DFT results

When fcc Ir (space group Fm-3m) is calculated with DFT-PBEsol, the density of electronic states g(E) within roughly 0.4 eV on either side of the Fermi level is 0.941 states/eV per atom. When B2 PdCa is calculated with DFT-PBEsol (remark: doubtful), the electron-phonon coupling strength λ is 0.133.